DFT results

Within r2SCAN+D3(BJ), TaO2At (space group Cmcm) is found to have a lowest zone-center optical phonon frequency (negative if imaginary) of 33.21 cm-1.

CaSnS<sub>2</sub> (space group No. 123) was studied in PBEsol, where its lowest zone-center optical phonon frequency (negative if imaginary) equals 67.86 cm-1.

Li3In (space group Fm-3m) (at 3 GPa) was studied in PET-OMAD-S (machine-learned potential), where its lowest zone-center optical phonon frequency (negative if imaginary) equals 232.2 cm-1.

Ga4AlP4As (space group Imm2) (-1.6% biaxial strain in the (010) plane) was studied in r2SCAN, where its lowest zone-center optical phonon frequency (negative if imaginary) equals 72.72 cm-1, its ε<sub>∞</sub> (isotropic average) equals 9.173 and its mean long-wavelength refractive index equals 3.029.

CoNi5 (space group P-62m) was studied in HSE06 (remark: doubtful: the run may have ended in a false, metastable or unconverged electronic or spin state), where its lowest zone-center optical phonon frequency (negative if imaginary) equals -216.6 cm-1.

Within PET-MAD-S 1.6 (machine-learned potential), LaIrAs (space group No. 109) (+2% biaxial strain in the (100) plane, other dimensions held) is found to have a lowest zone-center optical phonon frequency (negative if imaginary) of 26.66 cm-1.

CaAsO2Cl (space group P21/m) was studied in PBEsol, where its lowest zone-center optical phonon frequency (negative if imaginary) equals -173.7 cm-1, its ε<sub>∞</sub> (isotropic average) equals 3.839 and its mean long-wavelength refractive index equals 1.959.

La<sub>4</sub>S<sub>2</sub>TeSeH<sub>4</sub> (space group No. 12) (+1.5% biaxial strain in the (010) plane, other dimensions held) was studied in r2SCAN, where its lowest zone-center optical phonon frequency (negative if imaginary) equals 78.11 cm-1, its ε<sub>∞</sub> (isotropic average) equals 7.220 and its mean long-wavelength refractive index equals 2.687.

Within MACE-MPA-0+D3(BJ) (machine-learned potential), YAsO<sub>2</sub>S (space group No. 156) is found to have a lowest zone-center optical phonon frequency (negative if imaginary) of -97.94 cm-1.

Mg<sub>2</sub>ScPd<sub>2</sub> (space group No. 12) was studied in HISS+SOC (remark: doubtful: it relaxed to a cell whose proportions differ from the given one's by over 8%), where its lowest zone-center optical phonon frequency (negative if imaginary) equals 84.30 cm-1.

Within PBEsol, CsHS (space group No. 11) (remark: doubtful: two programs disagree under PBEsol) is found to have a lowest zone-center optical phonon frequency (negative if imaginary) of 14.38 cm-1.

Within r2SCAN, Ti<sub>3</sub>O (space group No. 167) is found to have a lowest zone-center optical phonon frequency (negative if imaginary) of 160.8 cm-1.